Within r²SCAN, RhPd2Pt3 in P4/mmm is found to have a local magnetic moment on Rh of 1.07 μ_B and a local magnetic moment on Pd of 0.29 μ_B. Within r²SCAN, YNiRu2B in P4/mmm is found to have a bare intraband plasma frequency ħω_p of 4.13 eV, a minimum Drude plasma frequency over polarization directions of 2.92 eV, a lowest plasmon energy of 7.63 eV, an αs (opaque sample) of 45 %, a daylight transmittance of a 10 nm film of 22 % and a spectral extent of optical hyperbolicity of 0.00 eV. Cs2Ca(TeO3)2 in R-3m was studied in r²SCAN, where its hole effective mass in the ab plane equals 16 m0 and its c-axis hole mass mh,c equals 1.9 m0. Within HSE, Rb2CaMnI6 in R-3 is found to have a computed band-gap energy of 4.18 eV. HgH4TeO6 in Pna21 was studied in r²SCAN+rVV10, where its me* along b equals 0.38 m0, its electron m* (∥ a) equals 0.56 m0 and its effective mass of electrons along the crystallographic c axis equals 0.58 m0. Ba2YFeO6 in Fm-3m was studied in r²SCAN+U, where its bulk-to-shear modulus ratio equals 1.68, its longitudinal wave velocity equals 6.40 km s⁻¹, its transverse sound velocity equals 3.69 km s⁻¹, its Debye-averaged speed of sound equals 4.09 km s⁻¹, its Debye characteristic temperature equals 508 K and its minimum phonon thermal conductivity equals 1.3 W m-1 K-1. Sr2Ni3Ge5 in Ibam was studied in r²SCAN, where its average volume per atom equals 17.8 Å³/atom. Within r²SCAN, the 193Ir Mössbauer parameters of WRu2Ir in Ama2 is found to have an isomer shift at Ir nuclei with respect to a metallic Ir absorber of 1.03 mm/s. Li3Y3MnS8 in R-3m was studied in r²SCAN, where its nearest-neighbour bond length d(Mn–S) equals 2.43 Å, its nearest-neighbour bond length d(Li–S) equals 2.66 Å and its nearest-neighbour bond length d(Y–S) equals 2.69 Å. Sr3Ga2Al4 in P-6m2 was studied in r²SCAN, where its ρλ along the worst axis equals 133 ×10⁻¹⁶ Ω m² and its degree of spin polarization of the current equals 16 %. Cs3ThNp2Se6 in C2/m was studied in HSE, where its computed band-gap energy equals 0.00 eV. Y3PSe2 in P-3m1 was studied in r²SCAN, where its single-crystal elastic constant C11 equals 151 GPa, its single-crystal elastic constant C12 equals 42.7 GPa, its single-crystal elastic constant C13 equals 60.6 GPa, its single-crystal elastic constant C33 equals 126 GPa, its single-crystal elastic constant C44 equals 69.0 GPa and its single-crystal elastic constant C14 equals 24.9 GPa. Mn6CN2 in P-31m was studied in r²SCAN, where its single-crystal elastic constant C11 equals 205 GPa, its single-crystal elastic constant C12 equals 33.3 GPa, its single-crystal elastic constant C13 equals 41.0 GPa, its single-crystal elastic constant C33 equals 198 GPa, its single-crystal elastic constant C44 equals 92.7 GPa and its single-crystal elastic constant C15 equals 2.7 GPa. Rb3BaMn2F9 in P-3m1 was studied in r²SCAN+U, where its in-plane (ab) electron effective mass equals 0.56 m0 and its effective mass of electrons along the crystallographic c axis equals 0.59 m0. Within r²SCAN+rVV10, LaMg3As3 in R-3 is found to have a shear modulus μ of 36.4 GPa, a Young's modulus (Y) of 90.1 GPa, a Poisson ratio of 0.24, a density of 4.05 g/cm^3, a modulus of hydrostatic compression of 57.0 GPa and an A^U of 0.23. Within r²SCAN, YRhH3 in Cmcm is found to have a formation energy from the elements of -0.70 eV per atom.